{"compound": "Sc/P co-doped tetragonal Hf0.5Zr0.5O2 (P42/nmc) with 3.12% Sc and 3.12% P on the cation sites", "system": "stress-free, one quasi-random Hf15Zr15ScPO64 cell", "method": "LDA", "remark": "not checked against measurements", "shortest lattice parameter of the pseudocubic cell [Å]": 5.017, "length of the middle pseudocubic axis [Å]": 5.018, "longest pseudocubic lattice parameter [Å]": 5.091}
{"compound": "charge-compensated Ba-doped tetragonal HfO2 (P42/nmc) with Ba on 6.25% of cation sites and vacancies on 3.12% of O sites", "system": "stress-free, one quasi-random Hf30Ba2O62 cell", "method": "PBEsol", "remark": "not checked against measurements; the tetragonal cell is distorted, and is tetragonal only on average", "shortest lattice parameter of the pseudocubic cell [Å]": 5.095, "length of the middle pseudocubic axis [Å]": 5.120, "longest pseudocubic lattice parameter [Å]": 5.181}
{"compound": "m-HfO2 (space group P21/c) with substitutional Nb at 12.5% of cation sites and N at 6.25% of anion sites", "system": "stress-free, one quasi-random Hf28Nb4O60N4 cell", "method": "PBEsol", "remark": "not checked against measurements", "shortest lattice parameter of the pseudocubic cell [Å]": 5.079, "length of the middle pseudocubic axis [Å]": 5.155, "longest pseudocubic lattice parameter [Å]": 5.267}
{"compound": "tetragonal (P42/nmc) Hf0.5Zr0.5O2 with Zn on 3.12% of the cation sites and compensating vacancies on 1.56% of the O sites", "system": "clamped to the polar phase's (001) plane at 0% biaxial strain, in its own lowest orientation, one quasi-random Zr16Hf15ZnO63 cell", "method": "r2SCAN+rVV10", "remark": "not checked against measurements", "shortest lattice parameter of the pseudocubic cell [Å]": 5.038, "length of the middle pseudocubic axis [Å]": 5.070, "longest pseudocubic lattice parameter [Å]": 5.243}
{"compound": "gadolinium-doped Hf0.5Zr0.5O2, monoclinic P21/c polymorph, 12.5% cation-site substitution, 3.12% of O sites vacant as compensation", "system": "clamped to the polar phase's (001) plane at -2% biaxial strain, in its own lowest orientation, one quasi-random Hf14Zr14Gd4O62 cell", "method": "r²SCAN", "remark": "not checked against measurements", "shortest lattice parameter of the pseudocubic cell [Å]": 4.996, "length of the middle pseudocubic axis [Å]": 5.179, "longest pseudocubic lattice parameter [Å]": 5.425}
{"compound": "cadmium-doped HfO2, monoclinic P21/c polymorph, 9.38% cation-site substitution, 4.69% of O sites vacant as compensation", "system": "stress-free, one quasi-random Hf29Cd3O61 cell", "method": "r²SCAN", "remark": "not checked against measurements", "shortest lattice parameter of the pseudocubic cell [Å]": 5.138, "length of the middle pseudocubic axis [Å]": 5.178, "longest pseudocubic lattice parameter [Å]": 5.313}
{"compound": "magnesium-doped HfO2, monoclinic P21/c polymorph, 6.25% cation-site substitution, 3.12% of O sites vacant as compensation", "system": "clamped to the polar phase's (111) plane at 0% biaxial strain, in its own lowest orientation, one quasi-random Hf30Mg2O62 cell", "method": "PBEsol", "remark": "not checked against measurements; the monoclinic phase is strongly distorted", "shortest lattice parameter of the pseudocubic cell [Å]": 5.049, "length of the middle pseudocubic axis [Å]": 5.148, "longest pseudocubic lattice parameter [Å]": 5.347}
{"compound": "Sn-doped orthorhombic Pbcn HfO2 with 6.25% of cation sites doped", "system": "stress-free, one quasi-random Hf30Sn2O64 cell", "method": "LDA", "remark": "not checked against measurements", "shortest lattice parameter of the pseudocubic cell [Å]": 4.878, "length of the middle pseudocubic axis [Å]": 5.148, "longest pseudocubic lattice parameter [Å]": 5.644}
{"compound": "tetragonal polymorph of ZrO2 (P42/nmc) with titanium replacing 9.38% of the host cations", "system": "stress-free, one quasi-random Zr29Ti3O64 cell", "method": "r²SCAN", "remark": "not checked against measurements", "shortest lattice parameter of the pseudocubic cell [Å]": 5.071, "length of the middle pseudocubic axis [Å]": 5.081, "longest pseudocubic lattice parameter [Å]": 5.246}
{"compound": "monoclinic (P21/c) HfO2 with Co on 3.12% of the cation sites and compensating vacancies on 1.56% of the O sites", "system": "stress-free, one quasi-random Hf31CoO63 cell", "method": "PBEsol", "remark": "not checked against measurements", "shortest lattice parameter of the pseudocubic cell [Å]": 5.101, "length of the middle pseudocubic axis [Å]": 5.165, "longest pseudocubic lattice parameter [Å]": 5.273}
{"compound": "Y-doped antipolar orthorhombic Pbca ZrO2 with 6.25% Y on the cation sites and 1.56% charge-compensating O vacancies on the O sites", "system": "clamped to the polar phase's (111) plane at +1% biaxial strain, in its own lowest orientation, one quasi-random Zr30Y2O63 cell", "method": "LDA", "remark": "not checked against measurements", "shortest lattice parameter of the pseudocubic cell [Å]": 5.031, "length of the middle pseudocubic axis [Å]": 5.080, "longest pseudocubic lattice parameter [Å]": 5.234}
{"compound": "antipolar Pbca-ZrO2 with 12.5% of the host cations replaced by yttrium and 12.5% by tantalum", "system": "stress-free, one quasi-random Zr24Y4Ta4O64 cell", "method": "r2SCAN+rVV10", "remark": "not checked against measurements", "shortest lattice parameter of the pseudocubic cell [Å]": 5.046, "length of the middle pseudocubic axis [Å]": 5.099, "longest pseudocubic lattice parameter [Å]": 5.261}
{"compound": "charge-compensated La-doped tetragonal ZrO2 (P42/nmc) with La on 6.25% of cation sites and vacancies on 1.56% of O sites", "system": "clamped to the polar phase's (111) plane at -1% biaxial strain, in its own lowest orientation, one quasi-random Zr30La2O63 cell", "method": "LDA", "remark": "not checked against measurements", "shortest lattice parameter of the pseudocubic cell [Å]": 5.063, "length of the middle pseudocubic axis [Å]": 5.065, "longest pseudocubic lattice parameter [Å]": 5.143}
{"compound": "charge-compensated Y-doped tetragonal Hf0.5Zr0.5O2 (P42/nmc) with Y on 6.25% of cation sites and vacancies on 1.56% of O sites", "system": "clamped to the polar phase's (001) plane at +1% biaxial strain, in its own lowest orientation, one quasi-random Hf15Zr15Y2O63 cell", "method": "PBEsol", "remark": "not checked against measurements; the tetragonal cell is distorted, and is tetragonal only on average", "shortest lattice parameter of the pseudocubic cell [Å]": 5.070, "length of the middle pseudocubic axis [Å]": 5.100, "longest pseudocubic lattice parameter [Å]": 5.306}
{"compound": "indium-doped Hf0.5Zr0.5O2, monoclinic P21/c polymorph, 12.5% cation-site substitution, 3.12% of O sites vacant as compensation", "system": "stress-free, one quasi-random Hf14Zr14In4O62 cell", "method": "PBEsol", "remark": "not checked against measurements", "shortest lattice parameter of the pseudocubic cell [Å]": 5.147, "length of the middle pseudocubic axis [Å]": 5.182, "longest pseudocubic lattice parameter [Å]": 5.308}
{"compound": "Gd/Ta co-doped tetragonal Hf0.5Zr0.5O2 (P42/nmc) with 6.25% Gd and 6.25% Ta on the cation sites", "system": "stress-free, one quasi-random Hf14Zr14Gd2Ta2O64 cell", "method": "r²SCAN", "remark": "not checked against measurements; the tetragonal cell has distorted in this method", "shortest lattice parameter of the pseudocubic cell [Å]": 5.099, "length of the middle pseudocubic axis [Å]": 5.100, "longest pseudocubic lattice parameter [Å]": 5.258}